formula & space group & functional & remark & near-Fermi-level density of states (DOS, window half-width ≈ 0.4 eV) [states/eV per atom] \\
\hline
corundum-type titanium sesquioxide & - & SCAN & doubtful & 0.448 \\
ZrTi4N5 & Immm & PBE & - & 0.432 \\